Relaxed structures from a DFT study of a Ga vacancy near the interface of pseudomorphic Al0.25Ga0.75N on GaN(0001)

They can include metastable forms and reference structures, such as a clean host or a free molecule. Learned potentials proposed many of the starting structures, and made any amorphous part.

A periodic cell (Al40Ga279N320, charge +2, net moment 1 μB), relaxed in HSE06:
639
Lattice="12.7344 11.0283 0 -12.7344 11.0283 0 0 0 25.7721" pbc="T T T"
N -4.777 4.587 0.715
N 4.776 4.583 0.717
N -6.359 7.343 0.662
N -3.171 7.336 0.717
N 0.005 7.334 0.679
N 3.174 7.329 0.726
N 6.368 7.348 0.674
N -11.107 10.093 0.719
N -7.936 10.097 0.697
N -4.755 10.102 0.706
N -1.582 10.101 0.712
N 1.598 10.098 0.714
N 4.774 10.096 0.718
N 7.97 10.107 0.725
N -9.518 12.847 0.673
N -6.342 12.869 0.703
N -3.169 12.869 0.664
N 0.008 12.867 0.71
N 3.19 12.86 0.668
N 6.38 12.86 0.72
N 9.594 12.859 0.719
N -4.769 15.631 0.712
N -1.584 15.632 0.712
N 1.592 15.622 0.708
N 4.78 15.614 0.708
N -3.172 18.405 0.724
N 0.008 18.393 0.672
N 3.196 18.369 0.702
N 0.085 1.789 0.759
N 1.563 4.548 0.77
N -1.564 4.553 0.765
N 11.163 10.152 0.77
Ga -3.199 3.676 1.344
Ga 3.195 3.651 1.326
Ga -4.778 6.432 1.331
Ga -1.578 6.422 1.336
Ga 1.579 6.409 1.346
Ga 4.782 6.426 1.335
Ga -9.51 9.166 1.329
Ga -6.344 9.175 1.322
Ga -3.169 9.182 1.342
Ga 0.006 9.176 1.335
Ga 3.182 9.175 1.348
Ga 6.37 9.18 1.337
Ga -7.916 11.932 1.315
Ga -4.748 11.946 1.327
Ga -1.586 11.947 1.33
Ga 1.6 11.944 1.332
Ga 4.772 11.94 1.332
Ga 7.972 11.944 1.337
Ga -6.354 14.703 1.339
Ga -3.175 14.702 1.33
Ga 0.003 14.704 1.343
Ga 3.183 14.694 1.329
Ga 6.362 14.698 1.346
Ga -4.771 17.472 1.333
Ga -1.579 17.471 1.333
Ga 1.596 17.461 1.325
Ga 4.79 17.453 1.328
Ga 0.023 20.217 1.327
Ga -0.005 3.59 1.37
Ga 9.565 9.21 1.359
Ga -11.047 11.901 1.385
Ga 11.207 11.995 1.352
N 3.146 3.595 3.285
N -3.237 3.698 3.301
N 1.549 6.332 3.31
N -4.782 6.439 3.29
N -1.584 6.399 3.298
N 4.765 6.406 3.294
N -9.516 9.184 3.28
N -6.345 9.183 3.28
N -3.171 9.181 3.296
N 0.004 9.162 3.295
N 3.174 9.154 3.303
N 6.378 9.186 3.297
N 9.612 9.277 3.318
N -7.93 11.931 3.271
N -4.761 11.949 3.286
N -1.588 11.944 3.289
N 1.593 11.938 3.29
N 4.772 11.934 3.292
N 7.985 11.954 3.299
N -6.365 14.707 3.293
N -3.179 14.715 3.289
N -0.004 14.71 3.296
N 3.173 14.7 3.288
N 6.348 14.698 3.3
N -4.761 17.49 3.293
N -1.575 17.498 3.292
N 1.591 17.476 3.285
N 4.779 17.46 3.287
N 0.049 20.295 3.286
N -1.386 1.213 3.489
N -0.153 3.342 3.492
Ga -11.063 10.192 3.848
Ga -9.581 12.756 3.847
Ga -4.831 4.62 3.941
Ga 4.767 4.564 3.924
Ga -0.004 7.334 3.945
Ga 3.166 7.311 3.93
Ga 6.362 7.345 3.932
Ga -6.372 7.356 3.93
Ga -3.192 7.353 3.931
Ga -7.925 10.098 3.911
Ga -4.761 10.111 3.923
Ga -1.583 10.107 3.928
Ga 1.59 10.099 3.93
Ga 4.769 10.093 3.93
Ga 7.962 10.115 3.942
Ga -6.351 12.868 3.92
Ga -3.174 12.873 3.928
Ga 0.001 12.867 3.926
Ga 3.177 12.862 3.93
Ga 6.35 12.864 3.932
Ga -4.768 15.638 3.923
Ga -1.589 15.642 3.925
Ga 1.586 15.629 3.925
Ga 4.755 15.623 3.929
Ga -3.165 18.415 3.928
Ga 0.021 18.41 3.927
Ga 3.187 18.377 3.922
Ga 1.598 4.501 3.974
Ga -1.698 4.608 3.976
Ga 11.223 10.152 3.976
Ga 9.48 12.942 3.981
N -0.416 2.073 4.098
N -0.178 1.936 5.495
N -11.156 10.14 5.814
N -9.581 12.863 5.813
N -4.808 4.61 5.891
N -1.649 4.623 5.9
N 1.571 4.583 5.891
N 4.757 4.586 5.873
N -0.012 7.349 5.893
N 3.169 7.34 5.881
N 6.356 7.349 5.884
N -6.381 7.362 5.883
N -3.201 7.362 5.884
N -7.962 10.116 5.865
N -4.782 10.118 5.878
N -1.596 10.112 5.883
N 1.585 10.108 5.884
N 4.764 10.105 5.884
N 7.947 10.116 5.891
N 11.139 10.13 5.893
N -6.378 12.872 5.874
N -3.189 12.875 5.882
N -0.007 12.872 5.882
N 3.171 12.87 5.884
N 6.343 12.871 5.885
N 9.492 12.895 5.903
N -4.782 15.632 5.878
N -1.597 15.638 5.88
N 1.581 15.635 5.88
N 4.756 15.633 5.883
N -3.187 18.397 5.88
N -0.003 18.404 5.875
N 3.172 18.394 5.875
Ga -11.124 11.937 6.437
Ga -0.049 3.739 6.48
Ga 3.179 3.667 6.51
Ga -4.795 6.45 6.531
Ga 1.581 6.442 6.529
Ga 4.766 6.428 6.52
Ga -1.616 6.469 6.541
Ga -9.549 9.2 6.499
Ga -6.37 9.199 6.52
Ga -3.192 9.204 6.524
Ga -0.007 9.198 6.527
Ga 3.173 9.187 6.522
Ga 6.351 9.186 6.526
Ga 9.532 9.193 6.529
Ga -7.961 11.947 6.497
Ga 1.581 11.949 6.523
Ga 4.753 11.945 6.525
Ga 7.909 11.945 6.542
Ga -4.78 11.955 6.518
Ga -1.597 11.953 6.521
Ga 11.06 11.955 6.481
Ga -6.37 14.709 6.516
Ga -3.187 14.713 6.518
Ga -0.009 14.71 6.52
Ga 3.167 14.709 6.523
Ga 6.337 14.71 6.532
Ga -4.78 17.467 6.52
Ga -1.596 17.472 6.518
Ga 1.585 17.468 6.519
Ga 4.763 17.47 6.522
Ga 0.003 20.229 6.511
Ga -3.237 3.703 6.558
N -0.023 3.667 8.42
N -11.187 11.974 8.381
N -7.981 11.957 8.448
N 11.138 11.971 8.418
N -3.206 3.687 8.49
N 3.17 3.675 8.453
N -4.788 6.442 8.48
N -1.604 6.439 8.483
N 1.578 6.43 8.473
N 4.764 6.432 8.47
N -9.569 9.209 8.452
N -6.379 9.2 8.47
N -3.193 9.196 8.478
N -0.009 9.192 8.477
N 3.173 9.187 8.477
N 6.357 9.192 8.476
N 9.543 9.202 8.475
N 1.582 11.949 8.476
N 4.764 11.948 8.477
N -4.788 11.954 8.47
N -1.601 11.952 8.474
N 7.944 11.951 8.484
N -6.377 14.71 8.469
N -3.192 14.712 8.471
N -0.009 14.711 8.475
N 3.171 14.71 8.475
N 6.351 14.71 8.483
N -4.781 17.469 8.471
N -1.599 17.472 8.469
N 1.582 17.471 8.469
N 4.762 17.472 8.474
N -0.007 20.232 8.454
Ga -0.021 1.848 9.103
Ga -4.8 4.609 9.13
Ga -1.611 4.604 9.114
Ga 1.579 4.593 9.097
Ga 4.766 4.597 9.111
Ga -6.382 7.363 9.116
Ga -3.199 7.361 9.125
Ga -0.009 7.359 9.12
Ga 3.175 7.351 9.117
Ga 6.358 7.353 9.113
Ga -11.158 10.126 9.089
Ga -7.969 10.119 9.104
Ga -4.786 10.118 9.116
Ga -1.599 10.116 9.118
Ga 1.582 10.113 9.118
Ga 4.764 10.111 9.119
Ga 7.944 10.111 9.123
Ga 11.137 10.122 9.098
Ga -9.57 12.871 9.086
Ga -6.38 12.871 9.106
Ga -3.193 12.873 9.111
Ga -0.009 12.87 9.116
Ga 3.171 12.87 9.116
Ga 6.348 12.871 9.126
Ga 9.533 12.875 9.111
Ga -4.781 15.629 9.113
Ga -1.601 15.631 9.113
Ga 1.582 15.63 9.115
Ga 4.757 15.633 9.12
Ga -3.19 18.385 9.116
Ga -0.008 18.388 9.108
Ga 3.17 18.392 9.108
N -0.01 1.84 11.046
N 1.58 4.593 11.05
N -11.154 10.127 11.041
N 11.138 10.123 11.05
N -9.569 12.866 11.036
N -4.784 4.601 11.078
N -1.6 4.597 11.062
N 4.761 4.596 11.062
N 3.175 7.349 11.069
N -6.377 7.359 11.065
N -3.192 7.353 11.075
N -0.008 7.354 11.067
N 6.358 7.354 11.064
N -7.967 10.117 11.056
N -4.786 10.115 11.069
N -1.597 10.114 11.072
N 1.582 10.113 11.072
N 4.769 10.112 11.072
N 7.948 10.114 11.072
N -6.38 12.867 11.06
N -3.192 12.871 11.062
N -0.008 12.868 11.07
N 3.176 12.87 11.067
N 6.358 12.868 11.076
N 9.546 12.868 11.056
N -4.782 15.629 11.066
N -1.602 15.632 11.067
N 1.586 15.632 11.069
N 4.763 15.632 11.072
N -3.19 18.385 11.067
N -0.008 18.392 11.057
N 3.174 18.389 11.062
Ga -3.192 3.677 11.711
Ga -0.009 3.679 11.699
Ga 3.172 3.674 11.7
Ga -4.788 6.441 11.718
Ga -1.598 6.438 11.713
Ga 1.582 6.433 11.709
Ga 4.769 6.435 11.711
Ga -9.561 9.2 11.69
Ga -6.377 9.195 11.709
Ga -3.191 9.196 11.703
Ga -0.007 9.192 11.714
Ga 3.175 9.191 11.703
Ga 6.358 9.189 11.715
Ga 9.545 9.196 11.697
Ga -11.151 11.955 11.706
Ga -7.973 11.954 11.7
Ga -4.783 11.954 11.708
Ga -1.602 11.953 11.711
Ga 1.586 11.952 11.713
Ga 4.763 11.95 11.716
Ga 7.952 11.951 11.714
Ga 11.132 11.953 11.71
Ga -6.376 14.707 11.695
Ga -3.191 14.707 11.709
Ga -0.008 14.709 11.699
Ga 3.174 14.707 11.713
Ga 6.355 14.709 11.707
Ga -4.784 17.466 11.711
Ga -1.596 17.469 11.709
Ga 1.582 17.47 11.708
Ga 4.767 17.47 11.711
Ga -0.007 20.226 11.7
N -0.005 3.676 13.642
N -9.559 9.197 13.636
N -3.189 9.192 13.648
N 3.179 9.19 13.648
N 9.549 9.195 13.643
N -6.373 14.707 13.642
N -0.005 14.708 13.645
N -3.188 3.643 13.668
N 3.176 3.641 13.659
N -1.567 6.45 13.671
N 1.557 6.448 13.667
N -4.811 6.453 13.674
N 4.8 6.451 13.669
N -6.375 9.16 13.667
N -0.005 9.155 13.672
N 6.363 9.157 13.672
N -11.12 11.969 13.661
N -7.998 11.969 13.66
N -4.752 11.968 13.667
N -1.627 11.967 13.67
N 1.617 11.966 13.672
N 4.741 11.965 13.674
N 7.986 11.968 13.671
N 11.109 11.968 13.665
N -3.189 14.673 13.668
N 3.178 14.672 13.671
N 6.361 14.707 13.651
N -4.81 17.482 13.669
N -1.566 17.484 13.667
N 1.556 17.484 13.666
N 4.799 17.483 13.669
N -0.004 20.191 13.659
Ga -0.005 1.842 14.291
Ga -4.782 4.596 14.292
Ga -1.595 4.595 14.292
Ga 1.585 4.594 14.289
Ga 4.771 4.595 14.286
Al -6.373 7.356 14.275
Ga -3.188 7.356 14.291
Al -0.004 7.352 14.276
Ga 3.179 7.354 14.29
Al 6.363 7.353 14.276
Ga -11.147 10.112 14.286
Ga -7.968 10.113 14.284
Ga -4.779 10.112 14.287
Ga -1.598 10.11 14.29
Ga 1.589 10.109 14.291
Ga 4.769 10.109 14.292
Ga 7.957 10.11 14.29
Ga 11.137 10.111 14.289
Al -9.557 12.869 14.272
Ga -6.374 12.871 14.285
Al -3.189 12.869 14.273
Ga -0.005 12.871 14.289
Al 3.178 12.868 14.277
Ga 6.362 12.869 14.293
Al 9.546 12.868 14.278
Ga -4.782 15.625 14.287
Ga -1.595 15.626 14.287
Ga 1.585 15.626 14.288
Ga 4.771 15.626 14.291
Ga -3.187 18.386 14.288
Al -0.004 18.386 14.271
Ga 3.177 18.388 14.286
N -0.002 1.873 16.247
N -4.805 4.576 16.248
N -1.562 4.576 16.248
N 1.559 4.576 16.245
N 4.802 4.577 16.243
N -0.001 7.35 16.172
N -6.368 7.353 16.17
N -3.184 7.386 16.247
N 3.181 7.385 16.247
N 6.365 7.352 16.172
N -11.115 10.094 16.242
N -7.992 10.094 16.241
N -4.746 10.092 16.244
N -1.623 10.091 16.246
N 1.621 10.091 16.247
N 4.744 10.091 16.248
N 7.989 10.092 16.247
N 11.111 10.094 16.245
N -9.554 12.867 16.167
N -6.37 12.902 16.241
N -3.185 12.867 16.168
N -0.001 12.902 16.245
N 3.182 12.866 16.172
N 6.367 12.9 16.249
N 9.551 12.866 16.173
N -4.808 15.607 16.244
N -1.563 15.609 16.244
N 1.56 15.608 16.244
N 4.805 15.606 16.247
N -3.185 18.418 16.245
N -0.002 18.384 16.167
N 3.181 18.418 16.242
Al -0.001 3.675 16.85
Ga -4.783 6.437 16.85
Al -9.552 9.192 16.843
Ga -6.369 9.183 16.846
Al -3.184 9.19 16.845
Al 3.182 9.189 16.848
Al 9.55 9.191 16.848
Ga -7.968 11.952 16.846
Ga -4.769 11.952 16.846
Ga -1.6 11.952 16.847
Ga 1.597 11.951 16.849
Al -6.369 14.705 16.843
Ga -3.185 14.697 16.847
Al -0.002 14.705 16.843
Ga 3.182 14.696 16.848
Al 6.366 14.704 16.847
Ga -4.783 17.467 16.849
Ga -1.586 17.468 16.848
Ga 1.582 17.468 16.847
Ga 4.781 17.466 16.847
Ga -0.002 20.212 16.85
Ga -3.184 3.667 16.854
Ga 3.182 3.668 16.85
Ga -1.585 6.436 16.853
Ga 1.583 6.436 16.852
Ga 4.781 6.437 16.851
Ga -0.001 9.18 16.851
Ga 6.367 9.182 16.852
Ga -11.136 11.952 16.851
Ga 4.767 11.951 16.851
Ga 7.966 11.951 16.854
Ga 11.134 11.952 16.854
N 0.002 3.673 18.745
N -9.549 9.19 18.737
N -3.181 9.186 18.738
N 3.186 9.186 18.742
N 9.554 9.192 18.743
N -6.366 14.704 18.738
N 0.001 14.704 18.737
N 6.371 14.701 18.742
N -3.18 3.635 18.815
N 3.185 3.637 18.81
N -4.804 6.448 18.809
N -1.556 6.446 18.813
N 1.561 6.447 18.812
N 4.809 6.45 18.811
N 0.002 9.147 18.81
N -6.365 9.151 18.805
N 6.371 9.152 18.812
N -11.108 11.965 18.811
N -7.989 11.965 18.806
N -4.74 11.965 18.804
N -1.622 11.963 18.806
N 1.626 11.963 18.808
N 4.746 11.963 18.811
N 7.996 11.965 18.814
N 11.113 11.965 18.815
N -3.182 14.667 18.806
N 3.185 14.665 18.807
N -4.805 17.481 18.809
N -1.558 17.482 18.808
N 1.56 17.48 18.806
N 4.81 17.478 18.806
N 0.001 20.182 18.81
Ga 0.003 1.843 19.416
Ga -4.779 4.588 19.414
Ga -1.582 4.587 19.418
Ga 1.587 4.588 19.416
Ga 4.784 4.59 19.412
Al -6.364 7.349 19.406
Al 0.003 7.348 19.415
Ga -3.18 7.356 19.412
Ga 3.185 7.356 19.414
Al 6.37 7.351 19.412
Ga -11.133 10.103 19.41
Ga -7.962 10.104 19.406
Ga -4.765 10.104 19.406
Ga -1.595 10.103 19.409
Ga 1.601 10.102 19.411
Ga 4.771 10.103 19.413
Ga 7.969 10.104 19.417
Ga 11.139 10.105 19.416
Al -9.547 12.865 19.41
Ga -6.363 12.873 19.406
Al -3.18 12.865 19.406
Ga 0.002 12.872 19.408
Al 3.186 12.864 19.409
Ga 6.37 12.871 19.414
Al 9.554 12.864 19.418
Ga -4.779 15.619 19.409
Ga -1.583 15.619 19.408
Ga 1.587 15.618 19.407
Ga 4.784 15.617 19.408
Ga -3.181 18.389 19.413
Al 0.002 18.381 19.41
Ga 3.186 18.386 19.406
N -6.36 7.346 21.298
N 0.005 7.343 21.311
N 6.371 7.35 21.305
N -9.543 12.864 21.305
N -3.176 12.865 21.298
N 3.189 12.862 21.301
N 9.56 12.862 21.316
N 0.004 18.383 21.305
N 0.008 1.87 21.383
N -4.799 4.569 21.378
N -1.552 4.567 21.385
N 1.563 4.568 21.382
N 4.81 4.573 21.376
N -3.175 7.382 21.375
N 3.185 7.382 21.378
N -11.105 10.086 21.374
N -7.984 10.087 21.367
N -4.734 10.086 21.366
N -1.617 10.086 21.37
N 1.629 10.085 21.373
N 4.747 10.085 21.375
N 7.998 10.089 21.382
N 11.117 10.092 21.382
N -6.359 12.902 21.368
N 0.006 12.901 21.369
N 6.375 12.897 21.377
N -4.802 15.605 21.371
N -1.555 15.605 21.369
N 1.564 15.603 21.368
N 4.813 15.599 21.369
N -3.178 18.421 21.377
N 3.189 18.413 21.368
Ga -3.177 3.663 21.984
Al 0.006 3.668 21.985
Ga 3.189 3.664 21.978
Ga -4.777 6.433 21.969
Ga -1.579 6.429 21.98
Ga 1.589 6.429 21.981
Ga 4.787 6.434 21.974
Al -9.542 9.184 21.967
Ga -6.357 9.177 21.963
Al -3.175 9.185 21.97
Ga 0.005 9.176 21.972
Al 3.187 9.184 21.976
Ga 6.372 9.179 21.974
Al 9.559 9.191 21.983
Ga -11.123 11.945 21.966
Ga -7.955 11.948 21.965
Ga -4.758 11.948 21.964
Ga -1.592 11.948 21.967
Ga 1.603 11.947 21.969
Ga 4.772 11.947 21.972
Ga 7.974 11.949 21.982
Ga 11.144 11.95 21.983
Al -6.36 14.703 21.97
Ga -3.178 14.694 21.968
Al 0.004 14.702 21.969
Ga 3.187 14.692 21.967
Al 6.372 14.699 21.973
Ga -4.777 17.465 21.973
Ga -1.58 17.464 21.972
Ga 1.589 17.462 21.967
Ga 4.789 17.46 21.964
Ga 0.005 20.209 21.977
N 3.185 3.629 23.949
N 0.008 3.655 23.894
N -4.8 6.445 23.931
N -1.549 6.433 23.949
N 1.562 6.432 23.95
N 4.815 6.448 23.937
N -6.352 9.143 23.922
N 0.007 9.137 23.934
N 6.376 9.149 23.937
N -9.537 9.183 23.865
N -3.171 9.179 23.867
N 3.188 9.178 23.874
N 9.568 9.199 23.887
N -11.087 11.956 23.933
N -7.977 11.962 23.927
N -4.727 11.962 23.924
N -1.617 11.961 23.928
N 1.632 11.96 23.93
N 4.749 11.96 23.935
N -6.359 14.704 23.868
N -3.176 14.664 23.929
N 0.005 14.702 23.866
N 3.188 14.659 23.928
N 6.373 14.697 23.87
N -4.8 17.485 23.936
N -1.551 17.484 23.934
N 1.562 17.48 23.928
N 4.819 17.474 23.924
N 0.007 20.186 23.949
N -3.173 3.629 23.956
N 8.011 11.967 23.951
N 11.13 11.971 23.959
Ga 0.037 1.821 24.532
Ga -4.779 4.588 24.528
Ga -1.576 4.578 24.549
Ga 1.588 4.577 24.55
Ga 4.789 4.588 24.529
Al -6.359 7.345 24.531
Ga -3.177 7.349 24.529
Al 0.006 7.343 24.546
Ga 3.187 7.347 24.536
Al 6.373 7.349 24.542
Ga -11.117 10.099 24.523
Ga -7.944 10.098 24.514
Ga -4.757 10.101 24.521
Ga -1.586 10.102 24.527
Ga 1.601 10.1 24.529
Ga 4.775 10.1 24.532
Ga 7.969 10.104 24.537
Al -9.531 12.854 24.534
Ga -6.348 12.868 24.519
Al -3.171 12.864 24.534
Ga 0.007 12.868 24.526
Al 3.188 12.861 24.537
Ga 6.373 12.866 24.532
Ga -4.769 15.622 24.527
Ga -1.581 15.62 24.527
Ga 1.592 15.617 24.524
Ga 4.783 15.614 24.524
Ga -3.175 18.388 24.534
Al 0.008 18.379 24.538
Ga 3.194 18.374 24.518
Ga 11.15 10.116 24.55
Al 9.568 12.861 24.561
